Calculated properties

Zr6FeZn5 (space group No. 71) by r2SCAN + SOC -> magnetocrystalline anisotropy constant 0.063 MJ/m³, magneto-crystalline anisotropy energy E_MCA 0.085 meV per magnetic atom
baddeleyite-type TiO2 (space group P21/c), interstitial Ti, in the growth that favours it most by r2SCAN with HSE06 band edges (remark: further charges may be stable) -> E_form (E_F at midgap) 0.29 eV
GaAl4Sb5 (space group No. 44), gallium-site manganese, under the most favorable growth conditions for the defect by r2SCAN+rVV10 with HSE06 band edges (remark: further charges may be stable) -> E_form (E_F at midgap) 0.54 eV
cubic antiperovskite K3OI, antisite iodine on the oxygen sublattice, under the most favorable growth conditions for the defect by r2SCAN+rVV10 with HSE06 band edges (remark: further charges may be stable) -> E_form (E_F at midgap) 1.42 eV
C17H13NO5 (space group No. 2) by r2SCAN+rVV10 shifted to the HSE06 gap -> Abbe number 4.4
Mn3Cr3O8 (space group No. 12) by r2SCAN -> Weiss temperature -238 K
Na2FeO4 (space group Cmcm) by r2SCAN + SOC -> Fe orbital moment for magnetization along the b axis -0.013 Bohr magnetons, μ_orb of Fe (spins ∥ a) -0.012 Bohr magnetons
chromium germanium telluride (space group No. 148) by r2SCAN + SOC -> orbital moment of Cr for c-axis magnetisation 0.003 Bohr magnetons, orbital moment of Te for c-axis magnetisation 0.006 Bohr magnetons, μ_orb of Te (spins ∥ a) 0.014 Bohr magnetons